Relaxed structures from a DFT study of the reaction H(g) + SiH2Cl* → SiH2* + HCl(g) (abstraction by a radical) at a surface Si atom on otherwise H-covered 4H-SiC(0001)

They can include metastable forms and reference structures, such as a clean host or a free molecule. Learned potentials proposed many of the starting structures, and made any amorphous part.

A slab (C48ClH25Si49), relaxed in r2SCAN+rVV10 with the first 36 atoms held:
123
Lattice="10.6518 0 0 -5.3259 9.2247 0 0 0 27.5" pbc="T T F"
H 1.775 0 6
H 7.101 0 6
H -0.888 1.538 6
H 4.438 1.538 6
H 1.775 3.075 6
H 7.101 3.075 6
H -0.888 4.612 6
H 4.438 4.612 6
H -3.551 6.15 6
H 1.775 6.15 6
H -0.888 7.687 6
H 4.438 7.687 6
C 1.775 0 7.08
C 7.101 0 7.08
C -0.888 1.538 7.08
C 4.438 1.538 7.08
C 1.775 3.075 7.08
C 7.101 3.075 7.08
C -0.888 4.612 7.08
C 4.438 4.612 7.08
C -3.551 6.15 7.08
C 1.775 6.15 7.08
C -0.888 7.687 7.08
C 4.438 7.687 7.08
Si 3.551 0 7.707
Si 8.877 0 7.707
Si 0.888 1.538 7.707
Si 6.213 1.538 7.707
Si -1.775 3.075 7.707
Si 3.551 3.075 7.707
Si 0.888 4.612 7.707
Si 6.213 4.612 7.707
Si -1.775 6.15 7.707
Si 3.551 6.15 7.707
Si -4.438 7.687 7.707
Si 0.888 7.687 7.707
C 3.55 0.001 9.589
C 8.877 0 9.589
C 0.888 1.538 9.59
C 6.213 1.538 9.588
C -1.774 3.075 9.589
C 3.55 3.075 9.59
C 0.888 4.612 9.59
C 6.213 4.612 9.588
C -1.775 6.15 9.588
C 3.55 6.149 9.588
C -4.439 7.688 9.589
C 0.887 7.687 9.588
Si 0.001 0.002 10.223
Si 5.325 0.001 10.221
Si 2.662 1.538 10.226
Si 7.989 1.538 10.221
Si 0.001 3.075 10.226
Si 5.324 3.075 10.223
Si -2.662 4.612 10.22
Si 2.662 4.612 10.225
Si 0.001 6.148 10.223
Si 5.325 6.149 10.22
Si -2.663 7.688 10.221
Si 2.663 7.687 10.221
C 0.001 0.003 12.114
C 5.325 0.001 12.109
C 2.662 1.539 12.118
C 7.989 1.538 12.11
C 0.002 3.075 12.119
C 5.323 3.075 12.114
C -2.661 4.612 12.108
C 2.662 4.611 12.118
C 0.002 6.147 12.114
C 5.325 6.149 12.107
C -2.663 7.688 12.109
C 2.663 7.686 12.108
Si 3.551 0 12.74
Si 6.213 1.538 12.737
Si -1.775 3.075 12.74
Si 6.215 4.612 12.733
Si -1.775 6.151 12.735
Si 3.55 6.15 12.739
Si 0.887 7.689 12.735
Si 6.212 7.686 12.733
Si 3.55 9.224 12.735
Si 0.89 1.54 12.752
Si 3.547 3.075 12.751
Si 0.889 4.61 12.751
C 3.551 0.001 14.625
C 0.889 1.537 14.647
C 6.215 1.538 14.62
C -1.775 3.075 14.626
C 3.551 3.077 14.644
C 0.888 4.614 14.644
C 6.22 4.612 14.611
C -1.777 6.153 14.616
C 3.55 6.15 14.624
C 0.885 7.692 14.614
C 6.211 7.682 14.612
C 3.548 9.221 14.615
Si 7.1 0 15.237
Si 4.444 1.535 15.245
Si 9.754 1.53 15.24
Si 7.1 3.077 15.239
Si -0.895 4.619 15.243
Si 4.452 4.618 15.24
Si -3.551 6.149 15.234
Si 1.774 6.162 15.242
Si -0.886 7.687 15.239
Si 4.438 7.687 15.238
Si -3.552 9.209 15.238
Si 1.778 3.081 15.303
H 4.465 1.527 16.735
H 9.723 1.502 16.728
H 7.094 3.081 16.73
H -0.92 4.643 16.731
H 4.5 4.629 16.723
H 7.098 6.149 16.725
H 1.761 6.198 16.727
H -0.882 7.683 16.73
H 4.444 7.694 16.729
H -3.558 9.157 16.724
H 1.777 9.222 16.728
Si 1.681 2.948 17.714
H 2.269 1.67 18.168
H 0.271 2.993 18.157
Cl 2.65 4.425 18.786

A slab (C48H25Si49, net moment 1 μB), relaxed in r2SCAN+rVV10 with the first 36 atoms held:
122
Lattice="10.6518 0 0 -5.3259 9.2247 0 0 0 27.5" pbc="T T F"
H 1.775 0 6
H 7.101 0 6
H -0.888 1.538 6
H 4.438 1.538 6
H 1.775 3.075 6
H 7.101 3.075 6
H -0.888 4.612 6
H 4.438 4.612 6
H -3.551 6.15 6
H 1.775 6.15 6
H -0.888 7.687 6
H 4.438 7.687 6
C 1.775 0 7.08
C 7.101 0 7.08
C -0.888 1.538 7.08
C 4.438 1.538 7.08
C 1.775 3.075 7.08
C 7.101 3.075 7.08
C -0.888 4.612 7.08
C 4.438 4.612 7.08
C -3.551 6.15 7.08
C 1.775 6.15 7.08
C -0.888 7.687 7.08
C 4.438 7.687 7.08
Si 3.551 0 7.707
Si 8.877 0 7.707
Si 0.888 1.538 7.707
Si 6.213 1.538 7.707
Si -1.775 3.075 7.707
Si 3.551 3.075 7.707
Si 0.888 4.612 7.707
Si 6.213 4.612 7.707
Si -1.775 6.15 7.707
Si 3.551 6.15 7.707
Si -4.438 7.687 7.707
Si 0.888 7.687 7.707
C 3.55 0.001 9.588
C 8.877 0 9.589
C 0.888 1.538 9.589
C 6.213 1.538 9.588
C -1.775 3.075 9.588
C 3.55 3.075 9.589
C 0.888 4.612 9.589
C 6.213 4.612 9.589
C -1.775 6.15 9.588
C 3.55 6.149 9.589
C -4.439 7.687 9.589
C 0.888 7.687 9.589
Si 0 0.001 10.223
Si 5.326 0 10.221
Si 2.663 1.538 10.224
Si 7.989 1.538 10.221
Si 0.001 3.075 10.224
Si 5.325 3.075 10.223
Si -2.663 4.612 10.221
Si 2.663 4.612 10.225
Si 0 6.149 10.223
Si 5.325 6.15 10.222
Si -2.663 7.687 10.221
Si 2.663 7.687 10.222
C 0 0.001 12.112
C 5.325 0 12.11
C 2.663 1.538 12.115
C 7.99 1.537 12.11
C 0.001 3.075 12.115
C 5.325 3.075 12.113
C -2.662 4.612 12.11
C 2.662 4.611 12.117
C 0.001 6.149 12.113
C 5.325 6.149 12.112
C -2.663 7.688 12.11
C 2.663 7.686 12.112
Si 3.55 0 12.739
Si 8.877 0 12.738
Si 0.889 1.539 12.744
Si 6.215 1.537 12.736
Si -1.775 3.075 12.739
Si 3.549 3.074 12.746
Si 0.888 4.611 12.746
Si 6.214 4.612 12.737
Si 3.55 6.149 12.742
Si -1.776 6.151 12.736
Si -4.439 7.687 12.737
Si 0.887 7.688 12.737
C 3.55 0 14.624
C 0.887 1.537 14.631
C 6.217 1.537 14.618
C -1.775 3.075 14.624
C 3.554 3.074 14.636
C 0.885 4.615 14.636
C 6.217 4.612 14.619
C 3.55 6.149 14.63
C -1.778 6.153 14.618
C 0.886 7.69 14.619
C 6.212 7.686 14.621
C 3.55 9.223 14.621
Si 7.102 0 15.238
Si 4.446 1.534 15.239
Si 9.762 1.535 15.242
Si 7.101 3.075 15.239
Si -0.895 4.617 15.239
Si 4.446 4.614 15.244
Si -3.551 6.15 15.238
Si 1.773 6.157 15.244
Si -0.888 7.687 15.239
Si 4.439 7.688 15.243
Si -3.552 9.221 15.242
Si 1.776 3.077 15.283
H 7.1 0.001 16.73
H 4.472 1.523 16.728
H 9.752 1.527 16.733
H 7.097 3.075 16.73
H -0.919 4.634 16.728
H 4.472 4.62 16.735
H -3.55 6.149 16.73
H 1.765 6.182 16.736
H -0.886 7.683 16.731
H 4.442 7.693 16.734
H -3.554 9.208 16.733
Si 1.843 3.19 17.631
H 2.645 2.16 18.334
H 0.556 3.407 18.334
